Crystal & Symmetry & Case & Functional & Remark & Result \\
\hline
CuPtB₂ & I4̄m2, #119 & under 4.5 GPa pressure & r2SCAN meta-GGA & - & density of electronic states g(E) within roughly 0.2 eV on either side of the Fermi level 0.257 states/eV per atom; mean Fermi velocity ⟨vF⟩ 8.086 10⁵ m/s \\
Co₂Ni₃Ag & P4/mmm, #123 & biaxial ε∥ = -0.75%, (001) plane & DFT-LDA & - & density of electronic states g(E) within roughly 0.2 eV on either side of the Fermi level 1.038 states/eV per atom; DOS spin polarization near EF -72.04 %; largest single-site spin moment (m_max) 1.791 μ_B \\
B20 PtAl & - & - & DFT (PBEsol) & - & density of electronic states g(E) within roughly 0.2 eV on either side of the Fermi level 0.210 states/eV per atom \\
La3Ag & P4/mmm & - & HSE06 hybrid DFT & - & density of electronic states g(E) within roughly 0.2 eV on either side of the Fermi level 1.175 states/eV per atom; mean Fermi velocity ⟨vF⟩ 2.974 10⁵ m/s \\
Zr₂PdAs₃ & P4̄m2, #115 & - & HSE06 hybrid DFT & - & density of electronic states g(E) within roughly 0.2 eV on either side of the Fermi level 0.315 states/eV per atom \\
Ti₄C₃ & C2/m, #12 & in the unit cell of V₄C₃ & rVV10 & - & density of electronic states g(E) within roughly 0.2 eV on either side of the Fermi level 0.318 states/eV per atom \\
Cu₂PS₄ & I4̄2m, #121 & - & DFT-LDA & - & density of electronic states g(E) within roughly 0.2 eV on either side of the Fermi level 0.928 states/eV per atom \\
LaCoNiAs₂ & I4̄m2, #119 & -3% [001] uniaxial strain & r2SCAN meta-GGA & doubtful: it relaxed to a cell whose proportions differ from the given one's by over 8% & density of electronic states g(E) within roughly 0.2 eV on either side of the Fermi level 0.454 states/eV per atom; DOS spin polarization near EF -4.33 %; largest single-site spin moment (m_max) 1.437 μ_B; strain energy per atom 2.900 meV per atom; axial stress under uniaxial loading (tensile positive) -1.804 GPa \\
Sr₃MgO & Pm3̄m, #221 & - & DFT (PBEsol) & - & density of electronic states g(E) within roughly 0.2 eV on either side of the Fermi level 0.780 states/eV per atom; direction-averaged Drude plasma frequency 2.891 eV; ρ × λ (directional average) 23.66 10⁻¹⁶ Ω m² \\
Ti3Mn & Immm & at 1.5 GPa & BEEF-vdW & - & density of electronic states g(E) within roughly 0.2 eV on either side of the Fermi level 0.962 states/eV per atom; mean Fermi velocity ⟨vF⟩ 2.651 10⁵ m/s \\
Y₂HfTi₃Ir₄ & C222, #21 & ε = +1.6% along [100], all other strain components zero & r2SCAN meta-GGA & - & density of electronic states g(E) within roughly 0.2 eV on either side of the Fermi level 0.954 states/eV per atom; strain energy per atom 3.270 meV per atom; axial stress under uniaxial loading (tensile positive) 3.308 GPa \\
Ti₃Mo₂ & R3̄m, #166 & - & r2SCAN meta-GGA & - & density of electronic states g(E) within roughly 0.2 eV on either side of the Fermi level 1.175 states/eV per atom; direction-averaged Drude plasma frequency 3.963 eV; bare in-plane plasma frequency ωp,ab 3.543 eV; intraband plasma energy for polarisation parallel to the c axis 4.691 eV; ρ × λ (directional average) 9.687 10⁻¹⁶ Ω m²; product of resistivity and electron mean free path in the ab plane 11.05 10⁻¹⁶ Ω m² \\
sodium ozonide (NaO₃) & Imm2, #44 & - & revTPSS & - & density of electronic states g(E) within roughly 0.2 eV on either side of the Fermi level 0.343 states/eV per atom; mean Fermi velocity ⟨vF⟩ 2.193 10⁵ m/s \\
Ca₂Pt₃Rh & R3̄m, #166 & - & optB86b-vdW & - & density of electronic states g(E) within roughly 0.2 eV on either side of the Fermi level 0.408 states/eV per atom \\
HfTa₃C₄ & Cmmm, #65 & - & r2SCAN meta-GGA & - & density of electronic states g(E) within roughly 0.2 eV on either side of the Fermi level 0.286 states/eV per atom \\
TaNbW₂ & Imm2, #44 & - & rev-vdW-DF2 & - & density of electronic states g(E) within roughly 0.2 eV on either side of the Fermi level 0.647 states/eV per atom; mean Fermi velocity ⟨vF⟩ 6.023 10⁵ m/s \\
Hf₂PdSb₃ & P4̄m2, #115 & - & r²SCAN+SOC & - & density of electronic states g(E) within roughly 0.2 eV on either side of the Fermi level 0.456 states/eV per atom \\
W3VC2N2 & R-3m & on the lattice of Ti3VC2N2 & HISS & - & density of electronic states g(E) within roughly 0.2 eV on either side of the Fermi level 0.477 states/eV per atom \\
TiMo₅IrAg & Pmm2, #25 & - & HSE06 hybrid DFT & - & density of electronic states g(E) within roughly 0.2 eV on either side of the Fermi level 0.783 states/eV per atom \\
Co2CrS4 & P-42m & - & BEEF-vdW & doubtful: it relaxed to a cell whose proportions differ from the given one's by over 8% & density of electronic states g(E) within roughly 0.2 eV on either side of the Fermi level 0.751 states/eV per atom; DOS spin polarization near EF 65.05 %; largest single-site spin moment (m_max) 0.898 μ_B \\
Sn₃GeSi₂ & Imm2, #44 & - & r²SCAN+rVV10 & - & density of electronic states g(E) within roughly 0.2 eV on either side of the Fermi level 0.026 states/eV per atom \\
SrAu₂Si₂ & I4/mmm, #139 & in the unit cell of LaAu₂Si₂ & HSE06 hybrid DFT & - & density of electronic states g(E) within roughly 0.2 eV on either side of the Fermi level 0.250 states/eV per atom \\
SrNiAuZn & R3m & - & DFT (PBEsol) & - & density of electronic states g(E) within roughly 0.2 eV on either side of the Fermi level 0.456 states/eV per atom; mean Fermi velocity ⟨vF⟩ 5.404 10⁵ m/s \\
La₂PdSi₃ & Pmm2, #25 & - & HSE06 hybrid DFT & - & density of electronic states g(E) within roughly 0.2 eV on either side of the Fermi level 0.262 states/eV per atom; VRH shear modulus G 56.55 GPa; Hill Young's modulus EH 141.7 GPa; Poisson's ratio (Hill) 0.252; longitudinal wave speed cL in a polycrystal 5.358 km/s; polycrystalline transverse sound velocity 3.084 km/s \\
NiCu & R-3m & - & DFT-LDA & - & density of electronic states g(E) within roughly 0.2 eV on either side of the Fermi level 1.104 states/eV per atom; mean Fermi velocity ⟨vF⟩ 2.714 10⁵ m/s; DOS spin polarization near EF -63.33 %; largest single-site spin moment (m_max) 0.429 μ_B \\
V₂Ni₂PtPd & Pmm2, #25 & - & WC & - & density of electronic states g(E) within roughly 0.2 eV on either side of the Fermi level 0.836 states/eV per atom \\
AgInAu2 & Pmm2 & - & r2SCAN meta-GGA & - & density of electronic states g(E) within roughly 0.2 eV on either side of the Fermi level 0.317 states/eV per atom; mean Fermi velocity ⟨vF⟩ 10.43 10⁵ m/s \\
Y3ScC2Te2 & P3m1 & - & WC & - & density of electronic states g(E) within roughly 0.2 eV on either side of the Fermi level 0.191 states/eV per atom \\
MnCu₂Ga & Fm3̄m, #225 & - & OFR2 & - & density of electronic states g(E) within roughly 0.2 eV on either side of the Fermi level 0.313 states/eV per atom; mean Fermi velocity ⟨vF⟩ 7.926 10⁵ m/s; DOS spin polarization near EF 0.36 %; largest single-site spin moment (m_max) 3.584 μ_B \\
Sn3C & P-3m1 & - & r2SCAN meta-GGA & - & density of electronic states g(E) within roughly 0.2 eV on either side of the Fermi level 0.399 states/eV per atom \\
ReIn & P6/mmm, #191 & in the unit cell of MnIn & LDA (VWN) & - & density of electronic states g(E) within roughly 0.2 eV on either side of the Fermi level 0.465 states/eV per atom \\
Ti2Ru3AgAl2 & I-4m2 & - & DFT-LDA & - & density of electronic states g(E) within roughly 0.2 eV on either side of the Fermi level 0.412 states/eV per atom \\